orthorhombic BeZn$_{4}$SeTe$_{4}$ (Imm2), -1.5% (001) biaxial strain; r2SCAN meta-GGA (remark: without LO-TO splitting); top optical phonon 447 cm⁻¹
SrCa3SiGeO8 (C2); HSE06 hybrid DFT; density 3.680 g/cm³; mean distance to the nearest neighbour 1.886 Å; lattice constant a 6.301 Å; lattice constant b 10.08 Å; lattice constant c 6.954 Å; β of the conventional cell 116.8 °
rhombohedral Ga$_{2}$Al$_{3}$As$_{4}$N (R3m); DFT (PBEsol) (remark: doubtful: the cell is unstable against strain in DFT); elastic constant C11 81.09 GPa; elastic constant C12 106.2 GPa; elastic constant C13 44.40 GPa; elastic constant C33 168.2 GPa; elastic constant C44 32.03 GPa
stannite Cu2CdSnS4 (I-42m), +2.4% uniaxial strain along [001]; r2SCAN meta-GGA (remark: without LO-TO splitting); top optical phonon 342 cm⁻¹
β-mercuric sulfide (F$\bar{4}$3m), uniaxial strain ∥ [001]: +0.5%; SCAN; energy relative to the unstrained cell 0.010 meV/atom; uniaxial stress, positive in tension 0.101 GPa
MgO (Fm-3m), -1% uniaxial strain along [001]; LAK; energy relative to the unstrained cell 0.880 meV/atom; uniaxial stress, positive in tension -2.864 GPa
AlTaO4 (F-43m), on the lattice of GaTaO4; HSE06 hybrid DFT; theoretical band gap 6.36 eV
Ti3Ta3C4Si2 (P3m1); r2SCAN meta-GGA; volume 12.4 Å³ per atom
monoclinic Ba$_{4}$PI$_{2}$Br$_{3}$ (Cm); r2SCAN0 (remark: doubtful: it includes the strain energy of another functional's geometry); energy of mixing from Ba4PI5 and Ba4PBr5 in the C2/m structure 11.43 meV/atom
Mg3BN3 (P4/mmm), started as P4/mmm; TASK (remark: doubtful); hole mass (harmonic mean over directions) 1.013 m_e
orthorhombic AgSbS$_{3}$ (Cmcm); DFT (PBEsol); energy of formation -0.07 eV per atom
orthorhombic Mg$_{2}$PtPd (Cmmm); HSE06 hybrid DFT; lowest optical phonon at the zone centre (negative if imaginary) 63.48 cm⁻¹
trigonal CGe$_{3}$Si$_{8}$ (P3m1); PET-OMAD-S (machine-learned potential); volume 18.9 Å³ per atom
Zr4AgCu (Cmmm); MACE-MPA-0 (machine-learned potential); volume 20.5 Å³ per atom
rhombohedral LiFeHf$_{2}$O$_{6}$ (R3), using the LiFeTi$_{2}$O$_{6}$ cell parameters; r2SCAN meta-GGA; net moment 0.50 μB per atom
zincblende beryllium sulphide (F$\bar{4}$3m); WC (remark: without LO-TO splitting); top optical phonon 573 cm⁻¹